{"compound": "WMoS4", "space_group": "P-6m2, no. 187", "system": "at 1.5 GPa", "method": "PBE+D3(BJ)", "minimum optical phonon frequency ω_min at the Γ point (imaginary modes negative) [cm-1]": 37.85, "average high-frequency dielectric constant": 12.57}
{"compound": "wurtzite LaN", "space_group": "P63mc", "method": "r2SCAN meta-GGA", "minimum optical phonon frequency ω_min at the Γ point (imaginary modes negative) [cm-1]": 94.34}
{"compound": "SiGe", "space_group": "Pmna, no. 53", "method": "DFT-LDA", "minimum optical phonon frequency ω_min at the Γ point (imaginary modes negative) [cm-1]": 71.61}
{"compound": "MoSe2", "system": "sheet, ε_biax = -0.5% in plane", "method": "RPBE", "minimum optical phonon frequency ω_min at the Γ point (imaginary modes negative) [cm-1]": 153.5}
{"compound": "InSb3Se2Te4", "space_group": "Cm, no. 8", "method": "PET-OMat-S+D3(BJ) (machine-learned potential)", "minimum optical phonon frequency ω_min at the Γ point (imaginary modes negative) [cm-1]": 21.72}
{"compound": "HfNbCN", "space_group": "P4/mmm", "method": "PET-OMAD-S (machine-learned potential)", "minimum optical phonon frequency ω_min at the Γ point (imaginary modes negative) [cm-1]": 160.4}
{"compound": "tetragonal PbTiO3", "space_group": "P4mm", "system": "+0.8% uniaxial strain along [001]", "method": "PET-OMat-S (machine-learned potential)", "minimum optical phonon frequency ω_min at the Γ point (imaginary modes negative) [cm-1]": 93.48}
{"compound": "ReO3-type WO3", "system": "ε_[001] = -1%, uniaxial", "method": "rev-vdW-DF2", "minimum optical phonon frequency ω_min at the Γ point (imaginary modes negative) [cm-1]": -277.2}
{"compound": "K4PtNiH4", "space_group": "P4/mmm", "system": "-1% uniaxial strain along [110]", "method": "MACE-MPA-0+D3(BJ) (machine-learned potential)", "minimum optical phonon frequency ω_min at the Γ point (imaginary modes negative) [cm-1]": 32.00}
{"compound": "Ba2STe", "space_group": "R-3m", "system": "-1.5% biaxial strain in the (0001) plane", "method": "DFT (PBEsol)", "minimum optical phonon frequency ω_min at the Γ point (imaginary modes negative) [cm-1]": 73.25}
{"compound": "Ge7C", "space_group": "R3, no. 146", "method": "GFN1-xTB (tight binding)", "minimum optical phonon frequency ω_min at the Γ point (imaginary modes negative) [cm-1]": 76.27}
{"compound": "omega-Ti", "system": "(10-10)-plane biaxial strain: +2%", "method": "r2SCAN meta-GGA", "minimum optical phonon frequency ω_min at the Γ point (imaginary modes negative) [cm-1]": 139.7}
{"compound": "In2AlGaO6", "space_group": "Imm2, no. 44", "method": "MACE-MPA-0 (machine-learned potential)", "minimum optical phonon frequency ω_min at the Γ point (imaginary modes negative) [cm-1]": 48.06}
{"compound": "tetragonal scheelite BiVO4", "space_group": "I41/a, no. 88", "system": "initial space group C2/c", "method": "DFT (PBE)", "minimum optical phonon frequency ω_min at the Γ point (imaginary modes negative) [cm-1]": 56.78}
{"compound": "orthorhombic LiInSe2", "measured": "refractive index 2.2522 (single crystal, at 10000 nm, middle principal value, as-grown crystal, n_Y)", "method": "DFT (PBEsol)", "minimum optical phonon frequency ω_min at the Γ point (imaginary modes negative) [cm-1]": 40.32, "average high-frequency dielectric constant": 5.964, "mean long-wavelength refractive index": 2.442}
{"compound": "Fe2CoPt2", "space_group": "I4mm, no. 107", "method": "PET-OMat-S (machine-learned potential)", "minimum optical phonon frequency ω_min at the Γ point (imaginary modes negative) [cm-1]": 66.85}
{"compound": "BeCdNCl", "space_group": "P3m1, no. 156", "system": "at 20 GPa", "method": "PET-OMAD-S (machine-learned potential)", "minimum optical phonon frequency ω_min at the Γ point (imaginary modes negative) [cm-1]": 110.6}
{"compound": "ScInGa2O6", "space_group": "R3", "method": "MACE-MPA-0 (machine-learned potential)", "minimum optical phonon frequency ω_min at the Γ point (imaginary modes negative) [cm-1]": 141.0}
{"compound": "NaTl-type LiAl", "method": "DFT (PBEsol)", "minimum optical phonon frequency ω_min at the Γ point (imaginary modes negative) [cm-1]": 273.6}
{"compound": "Si2CGe", "space_group": "P3m1", "system": "-2.4% uniaxial strain along [0001]", "method": "DFT-LDA", "minimum optical phonon frequency ω_min at the Γ point (imaginary modes negative) [cm-1]": 104.8}
{"compound": "GeSi3", "space_group": "P3m1, no. 156", "system": "ε_[0001] = +1.6%, uniaxial", "method": "GFN1-xTB (tight binding)", "minimum optical phonon frequency ω_min at the Γ point (imaginary modes negative) [cm-1]": 79.98}
{"compound": "GaAlAs2", "space_group": "P3m1, no. 156", "system": "at the lattice parameters of GaAlP2", "method": "DFT (PBEsol)", "minimum optical phonon frequency ω_min at the Γ point (imaginary modes negative) [cm-1]": 37.71}
{"compound": "La2Hg", "space_group": "P63/mmc", "method": "PET-OMAD-S (machine-learned potential)", "remark": "doubtful: it relaxed to a cell whose proportions differ from the given one's by over 8%", "minimum optical phonon frequency ω_min at the Γ point (imaginary modes negative) [cm-1]": -33.00}
{"compound": "WMoSe4", "system": "sheet, +2.25% in-plane uniaxial strain perpendicular to the shortest lattice vector, other dimensions fixed", "method": "GFN1-xTB (tight binding)", "minimum optical phonon frequency ω_min at the Γ point (imaginary modes negative) [cm-1]": 87.24}
{"compound": "K2TaSbO6", "space_group": "Fm-3m", "method": "PET-OMAD-S (machine-learned potential)", "minimum optical phonon frequency ω_min at the Γ point (imaginary modes negative) [cm-1]": 138.4}
{"compound": "CdZnCl4", "system": "sheet, ε_biax = +3.6% in plane", "method": "DFT (PBE)", "remark": "doubtful", "minimum optical phonon frequency ω_min at the Γ point (imaginary modes negative) [cm-1]": 38.92}
{"compound": "Tl2InScF6", "space_group": "Fm-3m, no. 225", "method": "PET-OMat-S (machine-learned potential)", "minimum optical phonon frequency ω_min at the Γ point (imaginary modes negative) [cm-1]": -81.56}
{"compound": "GaAl4PAs4", "space_group": "R3m, no. 160", "system": "(0001)-plane biaxial strain: +1%", "method": "DFT (PBE)", "minimum optical phonon frequency ω_min at the Γ point (imaginary modes negative) [cm-1]": 49.91}
{"compound": "Zn2SSe", "space_group": "P63mc, no. 186", "system": "(0001)-plane biaxial strain: +2%", "method": "Stillinger-Weber (force field)", "minimum optical phonon frequency ω_min at the Γ point (imaginary modes negative) [cm-1]": 60.67}
{"compound": "wurtzite AlN", "space_group": "P63mc", "system": "+1% uniaxial strain along [0001]", "method": "MEAM (force field)", "minimum optical phonon frequency ω_min at the Γ point (imaginary modes negative) [cm-1]": 187.2}
{"compound": "RbCuSe", "space_group": "F-43m, no. 216", "method": "SevenNet-l3i5 (machine-learned potential)", "minimum optical phonon frequency ω_min at the Γ point (imaginary modes negative) [cm-1]": -61.55}
{"compound": "MoAl2", "space_group": "P4/mmm", "system": "+0.75% biaxial strain in the (001) plane", "method": "PET-OMat-S (machine-learned potential)", "minimum optical phonon frequency ω_min at the Γ point (imaginary modes negative) [cm-1]": 161.3}